crystal; symmetry; system; theory; remark; result
HfO2; Pca21; F on O's site next to Zr on Hf's site, in its lowest form at each charge; DFT-r2SCAN; not checked against measurements; relaxation volume ΔV_rel of the 0 charge state 3.6 Å3
amorphous SiO2 with 4.1 Si-CH3 per nm²; -; one impact of a neutral 5 eV H atom, incident along the normal, aimed at a point 0.1 Å from the highest Si atom, on a line that passes 1.28 Å from H 1.7 Å above the top and 1.40 Å from C 0.8 Å above the top, slab at 0 K, depths below the host's highest atom, negative above it; r²SCAN molecular dynamics; "one trajectory, not a mean; a learned potential made the glass"; "lattice kinetic energy of the slab at time 13.6 fs 0.20 eV; lattice kinetic energy of the slab at time 14.1 fs 0.25 eV; lattice kinetic energy of the slab at time 16.9 fs 0.38 eV; lattice kinetic energy of the slab at time 19.2 fs 0.31 eV; lattice kinetic energy of the slab at time 21.4 fs 0.25 eV; lattice kinetic energy of the slab at time 62.2 fs 0.27 eV"